DFT results

N2 adsorbed on Ru(0001) precovered with 11.8 O per nm² (1.02 nm² cell) was studied in rev-vdW-DF2, where its shortest bond from adsorbate N to surface Ru equals 2.02 Å and its N-N bond length within the adsorbate equals 1.11 Å.